First-principles data

Calculations on Ti6RhPd (Pm-3) (on the lattice of V6RhPd) with HSE06 (remark: doubtful: the average over energy may be far from the value at the Fermi level itself, and can even change the other way) yield a DOS within ~0.2 eV of E_F of 0.866 states/eV per atom.

With SCAN+rVV10, we obtain for Ga3AlN2Sb2 (Pm) a DOS within ~0.2 eV of E_F of 0.156 states/eV per atom.

Calculations on NbW2Ge2Si4 (Fmm2) with vdW-DF3-opt1 yield a DOS within ~0.2 eV of E_F of 0.290 states/eV per atom.

Calculations on 1T-TaS2 (P-3m1) (uniaxial [11-20] strain of +1%) with rev-vdW-DF2 yield a DOS within ~0.2 eV of E_F of 0.510 states/eV per atom, an average Fermi velocity of 5.192 10⁵ m/s, a strain energy per atom of 0.922 meV atom⁻¹ and a σ_uniaxial (tensile > 0) of 1.547 GPa.

With LDA, we obtain for TaNb3B4 (Pm-3m) (uniaxial [110] strain of -1.6%) a DOS within ~0.2 eV of E_F of 0.220 states/eV per atom.

With v2-sregTM, we obtain for Zr2NbSe3Te3 (P3m1) a DOS within ~0.2 eV of E_F of 0.475 states/eV per atom.

Calculations on SnGe (Amm2) (uniaxial [100] strain of -0.5%) with PBEsol yield a DOS within ~0.2 eV of E_F of 0.382 states/eV per atom and a σ_uniaxial (tensile > 0) of -0.605 GPa.

With optB86b-vdW, we obtain for AuPd4Sb (R-3m) a DOS within ~0.2 eV of E_F of 0.396 states/eV per atom.

Calculations on B1 GaAs with WC yield a DOS within ~0.2 eV of E_F of 0.541 states/eV per atom and an average Fermi velocity of 9.534 10⁵ m/s.

Calculations on Ta2V3W (R-3m) (biaxially strained by +2% in the (11-20) plane) with HSE06 yield a DOS within ~0.2 eV of E_F of 0.309 states/eV per atom, a strain energy per atom of 13.91 meV atom⁻¹ and an average in-plane normal stress (+ tensile, − compressive) of 6.924 GPa.

Calculations on ZrNbMn2Ge2 (P4mm) with r2SCAN yield a DOS within ~0.2 eV of E_F of 0.528 states/eV per atom, a spin polarization near E_F of -36.68 % and a maximum site-projected spin moment of 2.667 μB.

Calculations on AuAgBr5 (C2/m) (+1.6% biaxial strain in the (100) plane, other dimensions held) with rev-vdW-DF2 yield a DOS within ~0.2 eV of E_F of 0.481 states/eV per atom, a strain energy per atom of 2.554 meV atom⁻¹ and an average in-plane normal stress (+ tensile, − compressive) of 0.847 GPa.

With HSE06, we obtain for CoAg3Cu4 (P2/m) a DOS within ~0.2 eV of E_F of 0.227 states/eV per atom, a spin polarization near E_F of -8.99 % and a maximum site-projected spin moment of 2.007 μB.

With r2SCAN, we obtain for LuInSn2 (P4/nmm) (under +1.5% shear between [110] and [001]) a DOS within ~0.2 eV of E_F of 0.399 states/eV per atom, a strain energy per atom of 0.371 meV atom⁻¹ and a τ of 0.279 GPa.

With r2SCAN, we obtain for TiVO4 (I-4m2) (biaxially strained by +1.5% in the (001) plane) a DOS within ~0.2 eV of E_F of 0.530 states/eV per atom, a spin polarization near E_F of 99.96 %, a maximum site-projected spin moment of 1.046 μB, a strain energy per atom of 4.738 meV atom⁻¹ and an average in-plane normal stress (+ tensile, − compressive) of 4.846 GPa.

Calculations on Mg3Lu4Al (P4/mmm) (using the Mg3Sc4Al cell parameters) with PBEsol yield a DOS within ~0.2 eV of E_F of 0.807 states/eV per atom, a Voigt–Reuss–Hill shear modulus of 34.63 GPa, a polycrystalline Young's modulus (Hill) of 89.55 GPa, an elastic stiffness coefficient c11 of 91.85 GPa, an elastic stiffness coefficient c12 of 56.14 GPa and an elastic stiffness coefficient c13 of 66.91 GPa.

Calculations on MgIn2 (I4/mmm) with optB86b-vdW yield a DOS within ~0.2 eV of E_F of 0.431 states/eV per atom and an average Fermi velocity of 11.05 10⁵ m/s.

With r2SCAN, we obtain for Sc4FePt (P4/mmm) a DOS within ~0.2 eV of E_F of 0.710 states/eV per atom.

With r2SCAN, we obtain for Fe2Co3Ni4 (C2/m) a DOS within ~0.2 eV of E_F of 0.623 states/eV per atom, a spin polarization near E_F of -56.62 % and a maximum site-projected spin moment of 3.026 μB.

Calculations on Pd4Ag (R-3m) (uniaxial [11-20] strain of -2%) with r2SCAN (remark: doubtful: the average over energy may be far from the value at the Fermi level itself, and can even change the other way) yield a DOS within ~0.2 eV of E_F of 1.490 states/eV per atom.

With r2SCAN, we obtain for half-Heusler DyNiSb a DOS within ~0.2 eV of E_F of 2.576 states/eV per atom, an average Fermi velocity of 0.378 10⁵ m/s, a spin polarization near E_F of -97.16 % and a maximum site-projected spin moment of 4.795 μB.

Calculations on Sr2PdLiAs2 (P-6m2) (under uniaxial strain of +1% in the [010] direction, other dimensions fixed) with OFR2 yield a DOS within ~0.2 eV of E_F of 0.543 states/eV per atom.

With HSE06, we obtain for Hf4FeIr3 (I4/mmm) a DOS within ~0.2 eV of E_F of 0.354 states/eV per atom, a spin polarization near E_F of 5.39 % and a maximum site-projected spin moment of 2.453 μB.

Calculations on In5N2Sb3 (Imm2) (on the lattice of In5N2As3) with PBEsol yield a DOS within ~0.2 eV of E_F of 0.158 states/eV per atom.